First-principles data

With HSE06 ΔSCF on r²SCAN geometries, we obtain for a S dopant on a P site neighboring H in an interstitial position in gallium monophosphide (charge 0, atom: P with 4 Ga at 2.33 to 2.37 Å, 2.8 Å from the defect) (remark: such values missed their lab check, which had only other elements; one k-point can split like atoms by about 0.3 eV) a ΔEB(P 2p) relative to the perfect crystal of -0.15 eV.

Calculations on Al on Si's site next to P on Si's site in 4H-SiC (P63mc) (4H polytype, charge 0, on the Si site with 4 C at 1.88 to 1.89 Å, atom: P with 4 C at 1.77 to 1.83 Å, part of the defect) with r²SCAN ΔSCF (remark: such values missed their lab check, which had only other elements) yield a P 2p binding energy minus that of phosphorus substituting for silicon in charge state +1 of -0.48 eV, an initial-state component of the P 2p XPS chemical shift, referenced to phosphorus substituting for silicon in the +1 charge state of -0.50 eV and a final-state contribution to the P 2p core-level shift relative to P on the Si site in charge state +1 of 0.02 eV.